According to DFT-PBE, TiHf₃Si₈ (C222) has a density of states within about 0.4 eV of the Fermi level of 0.327 states/eV per atom and an energy of mixing from TiSi2 and HfSi2 in the Fddd structure of 13.49 meV/atom.
According to WC, an Ag dopant on a Pt site (next to 2 Au and 10 Pt) in AuPt₃ (Cmmm) (8.33% Ag doping) has a density of states within about 0.4 eV of the Fermi level of 1.009 states/eV per atom.
According to DFT (LDA), Al₁₂W (Im-3) has a density of states within about 0.4 eV of the Fermi level of 0.318 states/eV per atom.
At the DFT-PBEsol level, a Hg dopant on a Ga site (next to 6 Ga, 2 Hf and 4 Ti) in Ga₄TiHf (I-4m2) (1-in-16 replacement) shows a density of states within about 0.4 eV of the Fermi level of 0.370 states/eV per atom.
At the DFT (LDA) level, an Ir dopant on a Pt site in alpha-Pt₂Si (1-in-16 replacement) (remark: doubtful) shows a density of states within about 0.4 eV of the Fermi level of 0.332 states/eV per atom.
According to DFT-PBEsol, Y2PBr2Cl (P4/mmm) (remark: doubtful) has a density of states within about 0.4 eV of the Fermi level of 0.240 states/eV per atom.
At the BLYP level, Se substituting for S (next to 2 Hf and 2 Te) in a sheet of Hf2Te3S3 (16.7% Se) shows a density of states within about 0.4 eV of the Fermi level of 0.189 states/eV per atom.
According to DFT-PBEsol, a neutral missing Ga atom in GaZn₂Zr (P4/mmm) (32-atom supercell) has a density of states within about 0.4 eV of the Fermi level of 0.428 states/eV per atom.
According to DFT-PBE, a substitutional B atom (site 2 of 2) in dhcp Al (P6₃/mmc) (1-in-36 replacement) has a density of states within about 0.4 eV of the Fermi level of 0.400 states/eV per atom.
At the DFT-PBE level, V substituting for Mo in W2MoN3 (Cm) (1 in 6) shows a density of states within about 0.4 eV of the Fermi level of 0.538 states/eV per atom.
At the DFT-PBEsol level, a neutral Zr vacancy (site 2 of 2) in Zr4CrN5 (Immm) (30-atom cell) shows a density of states within about 0.4 eV of the Fermi level of 0.317 states/eV per atom, a spin polarisation near the Fermi level of 6.90 %, a net spin moment of the cell of 7.503 μB and a largest spin moment on one atom of 2.161 μB.
According to DFT (r2SCAN), a neutral Mo-on-Ta antisite defect in MoWTa (I4mm) (27-atom supercell) has a density of states within about 0.4 eV of the Fermi level of 0.379 states/eV per atom.
According to DFT (r2SCAN), Ga₃Al₅Au₄ (P-43m) has a density of states within about 0.4 eV of the Fermi level of 0.298 states/eV per atom.
At the SCAN level, a neutral C interstitial in Ti8N5 (P-4m2) (26-atom cell) shows a density of states within about 0.4 eV of the Fermi level of 0.536 states/eV per atom.
According to DFT-PBEsol, RuHfCa₂O₆ (I4/m) has a density of states within about 0.4 eV of the Fermi level of 0.296 states/eV per atom, a spin polarisation near the Fermi level of -69.63 % and a largest spin moment on one atom of 1.053 μB.
At the revTPSS level, NbZrPb₂O₆ (P4/m) shows a density of states within about 0.4 eV of the Fermi level of 0.314 states/eV per atom.
According to DFT-PBE, Se substituting for N in rock-salt TiN (Fm-3m) (1 in 16) has a density of states within about 0.4 eV of the Fermi level of 0.422 states/eV per atom.
At the DFT-PBEsol level, an I dopant on a Te site in NiAs-type CrTe (P6₃/mmc) (5.56% I doping) shows a density of states within about 0.4 eV of the Fermi level of 0.670 states/eV per atom, a spin polarisation near the Fermi level of 33.80 %, a net spin moment of the cell of 63.75 μB and a largest spin moment on one atom of 3.380 μB.
At the DFT (r2SCAN) level, a P dopant on a S site in a sheet of Nb₂CS₂ (25% P doping) shows a density of states within about 0.4 eV of the Fermi level of 0.324 states/eV per atom.
At the DFT (LDA) level, a neutral missing Zr atom (next to 6 S) in ZrSSe (P-6m2) (24-atom supercell) shows a density of states within about 0.4 eV of the Fermi level of 0.379 states/eV per atom.
According to MS2, W₂C (P-31m) has a density of states within about 0.4 eV of the Fermi level of 0.548 states/eV per atom.
According to DFT (r2SCAN), Si substituting for C (next to 4 Nb and 2 Ta) in Ta3Nb3C2N4 (Cm) (16.7% Si) has a density of states within about 0.4 eV of the Fermi level of 0.343 states/eV per atom.
At the MS2 level, Al₉Fe₂Ba (P6/mmm) (remark: doubtful) shows a density of states within about 0.4 eV of the Fermi level of 0.500 states/eV per atom.
At the r2SCAN+rVV10 level, HfNbTe₄ (P-6m2) shows a density of states within about 0.4 eV of the Fermi level of 0.537 states/eV per atom.
At the DFT-PBEsol level, Pt₄Pd₂Ge₃ (Amm2) shows a density of states within about 0.4 eV of the Fermi level of 0.227 states/eV per atom.
According to DFT-PBE, an O dopant on a B site (site 1 of 2) in AlZrB₄ (Pmmm) (1-in-16 replacement) has a density of states within about 0.4 eV of the Fermi level of 0.200 states/eV per atom.
According to DFT (LDA), a vanadium dopant on a Mo site (site 2 of 2) in δ-MoN (P6₃mc) (1-in-16 replacement) has a density of states within about 0.4 eV of the Fermi level of 0.420 states/eV per atom.
At the DFT (r2SCAN) level, a Cl dopant on a C site in NbTaCN (R3m) (1-in-7 replacement) shows a density of states within about 0.4 eV of the Fermi level of 0.353 states/eV per atom.
At the r2SCAN+rVV10 level, La substituting for Ba (5-fold site) in Ba5Al5Pb (P-6m2) (1 in 15) shows a density of states within about 0.4 eV of the Fermi level of 0.361 states/eV per atom.
At the optB88-vdW level, a Mn dopant on a Mo site in MoTa (Cmmm) (6.25% Mn doping) shows a density of states within about 0.4 eV of the Fermi level of 0.712 states/eV per atom.
At the DFT-PBE level, AlCuNi (Imm2) shows a density of states within about 0.4 eV of the Fermi level of 0.422 states/eV per atom.
According to DFT-PBE, V substituting for Ta in TaSe2 (P63/mmc) (1 in 8) has a density of states within about 0.4 eV of the Fermi level of 0.580 states/eV per atom, a spin polarisation near the Fermi level of -0.28 %, a net spin moment of the cell of 2.184 μB and a largest spin moment on one atom of 1.600 μB.